formula	space group	theory	remark	result
Hf4N3	R3m	r2SCAN meta-GGA	-	plasma frequency 2.22 eV; r.m.s. Fermi speed 2.50 ×10⁵ m/s; electrical resistivity times electron MFP 30.0 ×10⁻¹⁶ Ω m²; smallest principal plasma frequency 2.09 eV; max. plasma freq. 2.28 eV; ρ × λ (best axis) 28.7 ×10⁻¹⁶ Ω m²
Sn3Se4	C2/m	r²SCAN+rVV10	-	mean ε2 over 800–2500 nm (interband only, no Drude term) 13
AsSBr	P21/c	r²SCAN+rVV10	-	energy offset between the first and second valence bands 0.15 eV
NaLiPd2F6	R3	r2SCAN meta-GGA	-	hull distance 31 meV atom⁻¹; cohesive energy (E<sub>coh</sub>) 3.67 eV per atom; crystal density 4.67 g/cm3
C<sub>17</sub>H<sub>11</sub>NdO<sub>11</sub>	P-1	HSE06 hybrid DFT	4f levels left out	calculated E<sub>gap</sub> 4.04 eV
PtPdBa2O6	P-3m1	r2SCAN meta-GGA	-	⟨V<sub>Bader</sub>⟩(Ba) 24.1 Å3; ⟨V<sub>Bader</sub>⟩(Pd) 10.9 Å3; ⟨V<sub>Bader</sub>⟩(Pt) 12.6 Å3; ⟨V<sub>Bader</sub>⟩(O) 13.1 Å3
Sr<sub>2</sub>ScZrO<sub>6</sub>	P2<sub>1</sub>/c	HSE06 hybrid DFT	-	max. abs. magnetic moment per O atom (within atomic spheres) 0.24 Bohr magnetons
Sr<sub>2</sub>Ca<sub>3</sub>Si<sub>4</sub>	P2<sub>1</sub>/c	r2SCAN meta-GGA	-	strontium 4d density of states at the Fermi energy per eV per strontium atom 0.59; calcium 3d density of states at the Fermi energy per eV per calcium atom 0.47; silicon 3p density of states at the Fermi energy per eV per silicon atom 0.95